Formula; System; Method; Remark; Result
amorphous indium gallium oxide with an atomic In:Ga ratio of 3:1; O atom (bonded to 4 In at 2.15 to 2.29 Å), non-defective cell, melt-quench realization 6; HSE06 on r2SCAN geometries; "such values missed their lab check; a learned potential made the glass"; C_Q(¹⁷O) 2.61 MHz
amorphous oxide with a metal composition of In:Ga:Zn = 2:1:3; "O atom (bonded to 1 In, 1 Ga and 2 Zn; 3.09 Å from the defect) at interstitial H (charge -1; as a hydroxyl; nearest metals Zn at 2.5 Å, Zn at 2.6 Å, In at 2.8 Å, Ga at 3.0 Å and In at 3.2 Å)"; LAK on r2SCAN geometries; "such values missed their lab check; a learned potential made the glass; it may ionize in a larger cell; metals trap two of the electrons, and in HSE06 such forms are almost never as stable as charge +1; includes a lasting rearrangement of the glass; the sign means little, as η is near 1"; C_Q(¹⁷O) -1.99 MHz
amorphous In-Ga oxide (In:Ga = 1:5); "O atom (bonded to 3 Ga; 3.08 Å from the defect) at an O vacancy holding one H (charge -1; as H on metal; the missing O was bonded to 4 Ga; nearest metals Ga at 1.4 Å, Ga at 1.8 Å, Ga at 2.3 Å, Ga at 2.5 Å and Ga at 3.3 Å)"; HSE06 on r2SCAN geometries; "such values missed their lab check; a learned potential made the glass; it may ionize in a larger cell; metals trap two of the electrons, and in HSE06 such forms are almost never as stable as charge +1"; C_Q(¹⁷O) 5.39 MHz
amorphous oxide with a metal composition of In:Ga:Zn = 4:1:1; "O atom (bonded to 1 In, 1 Ga and 1 Zn; to 2 In, 1 Ga and 1 Zn without the defect; 3.11 Å from the defect) at an O vacancy holding one H (charge -1; as H on metal; the missing O was bonded to 2 In, 1 Ga and 1 Zn; nearest metals Zn at 2.0 Å, In at 2.2 Å, In at 2.3 Å, Ga at 2.5 Å and Ga at 3.3 Å)"; DFT (r2SCAN); "such values missed their lab check; a learned potential made the glass; it may ionize in a larger cell; metals trap two of the electrons, and in HSE06 such forms are almost never as stable as charge +1"; "C_Q(¹⁷O) 4.17 MHz; asymmetry parameter of the nuclear quadrupole interaction 0.23"
amorphous gallium zinc oxide with an atomic Ga:Zn ratio of 1:5; "O atom (bonded to 4 Zn; 3.30 Å from the defect) at an O vacancy (charge 0; the missing O was bonded to 1 Ga and 2 Zn; nearest metals Zn at 1.6 Å, Zn at 1.6 Å, Ga at 2.4 Å, Zn at 2.7 Å and Zn at 2.8 Å)"; LAK on r2SCAN geometries; "such values missed their lab check; a learned potential made the glass"; C_Q(¹⁷O) 2.22 MHz
amorphous gallium zinc oxide with an atomic Ga:Zn ratio of 5:1; "O atom (bonded to 3 Ga; 3.75 Å from the defect) at an O vacancy holding two H (charge 0; as two H on metals; the missing O was bonded to 3 Ga; nearest metals Ga at 1.7 Å, Ga at 1.9 Å, Ga at 2.0 Å, Ga at 3.2 Å and Zn at 3.2 Å)"; LAK on r2SCAN geometries; "such values missed their lab check; a learned potential made the glass; includes a lasting rearrangement of the glass"; C_Q(¹⁷O) 4.64 MHz
amorphous oxide with a metal composition of In:Ga:Zn = 3:2:1; O atom (bonded to 2 In and 2 Ga at 1.84 to 2.23 Å), non-defective cell, melt-quench realization 6; HSE06 on r2SCAN geometries; "such values missed their lab check; a learned potential made the glass"; C_Q(¹⁷O) 2.32 MHz
amorphous indium zinc oxide with an atomic In:Zn ratio of 5:1; "O atom (bonded to 4 In; 3.32 Å from the defect) at interstitial H (charge -1; as H on metal; nearest metals In at 1.8 Å, In at 2.1 Å, In at 2.8 Å, In at 3.1 Å and In at 3.2 Å)"; HSE06 on r2SCAN geometries; "such values missed their lab check; a learned potential made the glass; usually not the lowest form at this charge"; C_Q(¹⁷O) 2.33 MHz
amorphous InGaZnO4 of low density (5.24 g/cm³); "O atom (bonded to 1 In, 1 Ga and 1 Zn; 3.98 Å from the defect) at interstitial H (charge +1; as a hydroxyl; nearest metals Zn at 2.4 Å, Zn at 2.4 Å, Zn at 2.7 Å, In at 2.8 Å and Ga at 2.9 Å)"; LAK on r2SCAN geometries; "such values missed their lab check; a learned potential made the glass; includes a lasting rearrangement of the glass"; C_Q(¹⁷O) 5.06 MHz
amorphous Ga-Zn oxide (Ga:Zn = 1:2); "O atom (bonded to 2 Ga and 1 Zn; 2.82 Å from the defect) at an O vacancy holding two H (charge +2; as one H on metal and a hydroxyl; the missing O was bonded to 1 Ga and 3 Zn; nearest metals Zn at 1.7 Å, Zn at 2.0 Å, Zn at 2.9 Å, Ga at 3.0 Å and Zn at 3.1 Å)"; DFT (r2SCAN); "such values missed their lab check; a learned potential made the glass; includes a lasting rearrangement of the glass"; "C_Q(¹⁷O) 5.14 MHz; asymmetry parameter of the nuclear quadrupole interaction 0.78"
amorphous oxide with a metal composition of In:Ga:Zn = 1:3:2; "O atom (bonded to 1 In and 2 Ga; 3.63 Å from the defect) at an O vacancy (charge +2; the missing O was bonded to 1 In, 2 Ga and 1 Zn; nearest metals In at 2.0 Å, Ga at 2.3 Å, Zn at 2.4 Å, Ga at 2.4 Å and In at 2.7 Å)"; HSE06 on r2SCAN geometries; "such values missed their lab check; a learned potential made the glass; includes a lasting rearrangement of the glass"; C_Q(¹⁷O) 4.28 MHz
amorphous oxide with a metal composition of In:Ga:Zn = 3:1:1; O atom (bonded to 2 In and 1 Zn at 1.82 to 2.07 Å), non-defective cell, melt-quench realization 6; HSE06 on r2SCAN geometries; "such values missed their lab check; a learned potential made the glass"; C_Q(¹⁷O) 4.44 MHz
amorphous indium gallium oxide with an atomic In:Ga ratio of 1:2; "O atom (bonded to 1 In and 2 Ga; 2.47 Å from the defect) at an O vacancy (charge +2; the missing O was bonded to 2 In and 2 Ga; nearest metals Ga at 2.3 Å, In at 2.4 Å, Ga at 2.4 Å, In at 2.4 Å and Ga at 3.3 Å)"; LAK on r2SCAN geometries; "such values missed their lab check; a learned potential made the glass"; C_Q(¹⁷O) 4.93 MHz
amorphous In-Ga-Zn oxide (In:Ga:Zn = 2:1:2); O atom (bonded to 1 In, 1 Ga and 1 Zn at 1.80 to 2.20 Å), defect-free, quenched sample 7; HSE06 on r2SCAN geometries; "such values missed their lab check; a learned potential made the glass; the sign means little, as η is near 1"; C_Q(¹⁷O) 3.82 MHz
amorphous In-Ga oxide (In:Ga = 2:1); "O atom (bonded to 2 In and 1 Ga; 3.56 Å from the defect) at interstitial H (charge -1; as H on metal; nearest metals In at 1.8 Å, In at 2.0 Å, In at 3.0 Å, In at 3.4 Å and Ga at 3.5 Å)"; HSE06 on r2SCAN geometries; "such values missed their lab check; a learned potential made the glass; usually not the lowest form at this charge; includes a lasting rearrangement of the glass"; C_Q(¹⁷O) 5.29 MHz
amorphous oxide with a metal composition of In:Ga:Zn = 1:1:2; "O atom (bonded to 1 In and 2 Zn; to 2 In and 2 Zn without the defect; 3.56 Å from the defect) at an O vacancy holding one H (charge -1; as H on metal; the missing O was bonded to 2 In and 2 Zn; nearest metals Zn at 1.7 Å, Zn at 2.0 Å, In at 2.1 Å, In at 2.1 Å and In at 3.1 Å)"; HSE06 on r2SCAN geometries; "such values missed their lab check; a learned potential made the glass; it may ionize in a larger cell; metals trap two of the electrons, and in HSE06 such forms are almost never as stable as charge +1"; C_Q(¹⁷O) -4.17 MHz
amorphous indium zinc oxide with an atomic In:Zn ratio of 2:1; O atom (bonded to 3 In at 2.05 to 2.21 Å), non-defective cell, melt-quench realization 3; DFT (r2SCAN); "such values missed their lab check; a learned potential made the glass"; "C_Q(¹⁷O) 2.87 MHz; asymmetry parameter of the nuclear quadrupole interaction 0.86"
amorphous In-Zn oxide (In:Zn = 1:2); "O atom (bonded to 4 Zn; 3.29 Å from the defect) at an O vacancy (charge 0; the missing O was bonded to 1 In and 3 Zn; nearest metals Zn at 1.7 Å, Zn at 1.8 Å, In at 2.2 Å, Zn at 2.7 Å and In at 3.0 Å)"; HSE06 on r2SCAN geometries; "such values missed their lab check; a learned potential made the glass; it may ionize in a larger cell; includes a lasting rearrangement of the glass"; C_Q(¹⁷O) 1.87 MHz
amorphous oxide with a metal composition of In:Ga:Zn = 2:3:1; "O atom (bonded to 1 In and 2 Ga; 2.97 Å from the defect) at an O vacancy holding two H (charge +2; as one H on metal and a hydroxyl; the missing O was bonded to 1 In and 2 Ga; nearest metals Ga at 1.8 Å, In at 2.2 Å, Ga at 2.5 Å, Ga at 3.4 Å and Ga at 3.8 Å)"; HSE06 on r2SCAN geometries; "such values missed their lab check; a learned potential made the glass"; C_Q(¹⁷O) 4.47 MHz
amorphous oxide with a metal composition of In:Ga:Zn = 10:1:1; O atom (bonded to 2 In and 1 Ga at 1.89 to 2.12 Å), non-defective cell, melt-quench realization 7; HSE06 on r2SCAN geometries; "such values missed their lab check; a learned potential made the glass"; C_Q(¹⁷O) 4.36 MHz
amorphous oxide with a metal composition of In:Ga:Zn = 3:1:2; "O atom (bonded to 1 In, 1 Ga and 1 Zn; 3.49 Å from the defect) at an O vacancy (charge +2; the missing O was bonded to 1 In, 2 Ga and 1 Zn; nearest metals Zn at 2.2 Å, Ga at 2.3 Å, Ga at 2.4 Å, In at 2.5 Å and Zn at 3.4 Å)"; LAK on r2SCAN geometries; "such values missed their lab check; a learned potential made the glass"; C_Q(¹⁷O) 4.81 MHz
amorphous Ga2O3 (a-Ga2O3); O atom (bonded to 3 Ga at 1.85 Å), non-defective cell, melt-quench realization 6; DFT (r2SCAN); "such values missed their lab check; a learned potential made the glass"; "C_Q(¹⁷O) 5.60 MHz; asymmetry parameter of the nuclear quadrupole interaction 0.36"
amorphous In-Zn oxide (In:Zn = 1:5); "O atom (bonded to 4 Zn; 3.88 Å from the defect) at interstitial H (charge -1; as a hydroxyl; nearest metals Zn at 2.4 Å, Zn at 2.4 Å, In at 2.6 Å, Zn at 2.7 Å and In at 2.9 Å)"; HSE06 on r2SCAN geometries; "such values missed their lab check; a learned potential made the glass; it may ionize in a larger cell; metals trap two of the electrons, and in HSE06 such forms are almost never as stable as charge +1"; C_Q(¹⁷O) 2.07 MHz
amorphous In-Ga-Zn oxide (In:Ga:Zn = 5:1:6); O atom (bonded to 3 In and 1 Zn at 2.00 to 2.38 Å), defect-free, quenched sample 5; DFT (r2SCAN); "such values missed their lab check; a learned potential made the glass"; "C_Q(¹⁷O) -2.32 MHz; asymmetry parameter of the nuclear quadrupole interaction 0.64"